crystal	symmetry	system	method	remark	result
the aqueous cleavage of the Si-Cl bond of Si(SiH3)3-Cl (a cluster model of silicon after a halogen's etch) by water	-	no further explicit waters, etchant at 1 mol/L, direct path with no adduct	ωB97M-V/SMD//B3LYP-D4	this method missed its lab check	gas-phase electronic contribution to the activation free energy at 25 °C 85.5 kJ/mol; solvation part of ΔG_act (continuum model, T = 25 °C) -16.7 kJ/mol; ΔZPE‡ at 25 °C 9.0 kJ/mol; ΔH_therm contribution to ΔG‡(25 °C) -2.9 kJ/mol; −TΔS contribution to ΔG‡ at 25 °C 29.7 kJ/mol
amorphous In-Zn oxide (In:Zn = 1:5)	-	O atom (bonded to 4 Zn; 3.48 Å from the defect) at interstitial H (charge +1; as a hydroxyl; nearest metals Zn at 2.3 Å, Zn at 2.4 Å, Zn at 2.6 Å, Zn at 2.7 Å and Zn at 2.8 Å)	LAK on r2SCAN geometries	such values missed their lab check; a learned potential made the glass; includes a lasting rearrangement of the glass	¹⁷O NMR quadrupolar coupling parameter C_Q -1.03 MHz
niobium nitride	P-6m2	zinc hopping between interstitial positions	r2SCAN	not checked against measurements	migration barrier within the (001) plane 3.30 eV; Em (3D), upper bound 4.15 eV; solution energy at the highest saddle point, relative to bulk Zn 11.55 eV
ruthenium monosilicide	Pm-3m	stretched along [210], otherwise unconstrained	r2SCAN	past the first instability in r2SCAN	volume strain εV in tension at ε = 7.5% 3.8 %; volume strain εV in tension at ε = 10% 5.2 %; volume strain εV in tension at ε = 12.5% 6.5 %; volume strain εV in tension at ε = 15% 7.7 %; volume strain εV in tension at ε = 17.5% 8.9 %; volume strain εV in tension at ε = 20% 10.2 %
pristine Mo(110) slab	-	band of the antisymmetric C-H stretch of CH3 bonded to N (2 modes per cell) at the reacting site before the step NMe2* → NMe* + CH3* (earlier: NMe2 is adsorbed alone), A_cell = 1.1 nm²	r2SCAN+rVV10	such values missed their lab check in r2SCAN+rVV10	minimum harmonic wavenumber among the band's modes 3024 cm⁻¹; max. harmonic freq. in the band 3029 cm⁻¹
the aqueous cleavage of the Si-Ge bond of SiH(GeH3)(OH)-GeH3 (a cluster model of SiGe) by OH⁻ with N(CH3)4⁺	-	3 further explicit waters, etchant at 1 mol/L, its parts already together, associative path	ωB97M-V/SMD//B3LYP-D4	this method missed its lab check	relative electronic energy of the product complex (separated reactants set to zero) -156.6 kJ/mol
tantalum nitride	Fm-3m	freestanding [100]-oriented nanowire, 0.61 nm in diameter,, 12 atoms per unit cell, composition Ta6N6, T = 300 K, transport along the wire axis	PBEsol + non-self-consistent spin-orbit coupling on rescaled r2SCAN geometries	not checked against measurements; partly reconstructed from the ideal cut	ballistic conductance Gb 4.14 G₀; Sharvin conductance per unit cross section GSh/A 1.12 ×10¹⁵ S/m²; Sharvin conductance per unit area relative to the bulk value 0.791; σ/σ_bulk (same constant τ) 0.617
alpha-aluminum oxide	-	scandium atom occupying an aluminum lattice site, spin-polarized, total moment 0 μB at charge state 0 and 1 μB at charge state -1	HISS	-	ΔQ (0/-1) 1.10 amu^½ Å; ΔR_max between charge states 0 and -1 0.11 Å
amorphous InGaZnO4 with a surface OH density of 6.9 nm⁻²	-	band of the O-H stretch of weakly hydrogen-bonded OH bonded to Ga and In (one mode per cell) at the reacting site after the step O-Si(SiCl3)Cl2* + H2O → O-Si(SiCl3)Cl(OH)* + HCl (earlier: Si2Cl6 binds at O-H and loses Cl as HCl; SiCl3 = trichlorosilyl), A_cell = 1.2 nm²	rev-vdW-DF2	one small patch, and a learned potential made the glass; the product may have lower forms	d_avg of the bonds involved in the stretching mode 0.979 Å
clean (111)-oriented Cu2O surface	-	surface Cu atom (bonded to O, and to N of the adsorbate; 0.3 Å below the adsorbate-free surface's top heavy atom) beside intact adsorbed SiMe2(NMe2)2, coverage 0.81 × 10¹⁴ cm⁻²	HSE06 ΔSCF on r2SCAN+rVV10 geometries	its lab check passed, but had no case like this; another termination may be more stable; the surface is metastable, as it has a lower form; its calibration, in a metal, may not carry over; less sure for a transition metal in a compound	Cu 2p3/2 core-level binding energy (CLBE, from the surface's pre-adsorption vacuum level, aligned to one measured peak) 937.80 eV
baddeleyite (zirconium dioxide)	-	yttrium atom occupying a zirconium lattice site neighboring an yttrium atom occupying a zirconium lattice site, ground-state configuration in each charge state	HSE06	the pair may not be bound; not checked against measurements	minimum principal component of the elastic dipole tensor, charge state -2, Fermi level at the valence band maximum (positive for expansion) 11.4 eV; elastic dipole tensor, middle principal component, q = -2, EF at VBM, positive if the defect expands the lattice 18.1 eV; highest principal component of the elastic dipole tensor, P_max (charge state -2, Fermi level at the valence band maximum, positive for expansion of the host) 23.7 eV
vacant O site near the boundary between non-crystalline Al2O3 and non-crystalline SiO2	-	6.1 Å into the amorphous SiO2 from interface 1, total charge 0, reaction: among the atoms of Si-Si + HF, a step that breaks F-H and forms Si-H and Si-F	HISS	one path at one site in one model; may include a change elsewhere in the stack; the reactants have a lower arrangement; not checked against measurements	EIS − E(site⁰) − E(HF, gas) -0.09 eV
amorphous In-Ga-Zn oxide (In:Ga:Zn = 5:1:6)	-	In atom (with a share of the trapped electrons; neighbours O at 2.10, 2.10 and 2.19 Å; nearest metal In at 3.02 Å; 1.81 Å from the defect) at an O vacancy (charge 0; the missing O was bonded to 2 In and 2 Zn; nearest metals In at 1.8 Å, In at 1.9 Å, Zn at 2.0 Å, Zn at 2.6 Å and Ga at 3.7 Å)	r2SCAN ΔSCF	not checked against measurements; a learned potential made the glass	In 3d BE shift vs. mean In BE of the defect-free film -0.76 eV
α-cristobalite SiO2(101) surface with 4.9 single silanols/nm²	-	etch step (*CH2)2(*O)SiF + HF(g) + NH3(g) → (*CH2)2SiF2 + *OH + NH3(g) (HF breaking the Si-O back bond, with NH3 as the proton's relay; CH2 in place of two of the site's O neighbours), 1.63 nm² slab model	r2SCAN+rVV10	this method missed its lab check on barriers	barrier height ΔE‡ above the adsorbed pre-reaction complex 1.63 eV; energy of the transition state with respect to the infinitely separated reactants 0.08 eV; transition-state energy relative to the adsorbed products 0.68 eV
the first transition state in the aqueous cleavage of the Si-Ge bond of Si(OH)3-Ge(GeH3)3 (a cluster model of SiGe) by HF2⁻	-	3 further explicit waters, etchant at 1 mol/L, associative path; at this point: Si-F forms	B3LYP-D4/C-PCM	-	r(Si–Ge_leaving) 2.379 Å; magnitude of the imaginary vibrational frequency 163 cm⁻¹; Si-F distance (forming bond) 2.307 Å; attack angle relative to the bond to the leaving group 79 deg
bixbyite lanthana	-	gold interstitial, chemical potentials referenced to the elemental phases	HSE06	a lower state may be missing; the guest may have taken a host atom's site; not checked against measurements	defect formation energy of the -1 charge state for EF at the valence band edge 6.75 eV
bilayer of GaSe-type GaInS2 (S-Ga-In-S from the bottom) on HfSe2 in AbC CaaC stacking	-	stacking listed bottom to top, anions in uppercase, layers strained to a common in-plane lattice constant	optB86b-vdW	not checked against measurements; sensitive to the choice of valence shells	energy relative to AbC AbbA stacking 83.22 meV per unit cell; interlayer distance between facing atomic planes 3.673 Å
clean InP (001) 2×4 mixed-dimer structure	-	reaction InCl(g) → InCl* (adsorption of a growth species), lateral cell size 2.77 nm²	rev-vdW-DF2//r2SCAN+rVV10	not checked against measurements	adsorption energy (negative if bound) -1.31 eV
beta-Si3N4	P63/m	Al on Si's site next to B on Si's site, charge -1, spin 1/2, about Cs symmetry, nucleus: Si with 4 N at 1.73 to 1.74 Å, 3.39 Å from the atom with the most spin, mean of 2 alike	HSE06	-	Voronoi atomic spin population ρ 0.000 electrons; atomic d spin population ρd (PAW sphere) 0.001 electrons
Ag at the coincidence interface of Rh(111) with β-Si3N4(0001)	-	one solute atom per 1.56 nm², matched at 25:3 surface cells, rotated by 30°, Si3N4 strained by 2% and 2%	r2SCAN	this method missed its lab check; an idealized interface, with no sites tried inside the Si3N4; the host has moments that may be an artifact; the fracture surfaces are metastable	change in Griffith work of interfacial separation per solute atom (Rice-Wang, negative if embrittling), solute on the rhodium fracture surface -0.04 eV; change in ideal work of separation per area, solute remaining on the Rh surface 0.00 J m⁻²
AlN(0001), with three F for every four top Al atoms	-	C atom (bonded to 2 H, C and Zn, and to Al of the surface; C-C 1.55 Å, C-Zn 1.98 Å, C-surface Al 2.27 Å) of intact adsorbed ZnEt2, coverage 1.00 per nm²	HSE06 ΔSCF on r2SCAN+rVV10 geometries	its lab check passed, but had no case like this; the slab has an unscreened polarization field; the slab's own field lowers the top's lines by roughly 0.55 eV against the substrate's; at best metastable, as a reacted form is lower; a bond of the surface opens	C 1s core-level binding energy (CLBE, from the surface's pre-adsorption vacuum level, aligned to one measured peak) 291.05 eV
AlSb (F-43m) with Cd on 3.12% of the Al sites (5.4×10²⁰ cm⁻³)	-	periodic array of neutral dopants, at the undoped r2SCAN+rVV10 lattice, no spin-orbit coupling	r2SCAN	the same calculation in HSE06 missed its lab check	hole conductivity effective mass 0.428 m_0; unscreened plasma frequency 1.31 eV
H/Ge(001)-(2×1), H-covered everywhere but the reaction site	-	reaction I* + H* → HI(g) (recombinative desorption) at the two atoms of one dimer (Ge-I and Ge-H), lateral cell area of 2.56 nm²	rev-vdW-DF2//r2SCAN+rVV10	r2SCAN+rVV10 missed its lab check on barriers; no saddle was found	energy barrier 2.02 eV
a-Al3O3N	-	one Ne atom	PBE0-D3(BJ) on r2SCAN+rVV10 geometries	not checked against measurements; a learned potential made the glass; in some cells the top is approximate, as no saddle converged, or what the saddle joins is unconfirmed, or the barrier is only a lower bound for its path	median of ETS − E_gas for permeation over 5 cells (TS: highest point of the easiest path through the glass, gas: free-gas reference state) 3.09 eV; energy barrier for diffusion along the easiest path through the glass (highest point minus lowest-energy site, median of 5 supercells) 2.36 eV